TaSiC2 in P3m1
functional: PET-MAD-S 1.6 (machine-learned potential)
elastic tensor component C44: 86.63 GPa
ν_H: 0.272
longitudinal wave velocity of the polycrystalline aggregate: 6.728 km/s
shear sound speed (polycrystalline): 3.763 km/s
θ_D from the mean sound velocity: 541.1 K

ordered Hf0.2Ti0.8N in R-3m
functional: GFN1-xTB (tight binding)
elastic tensor component C44: 108.4 GPa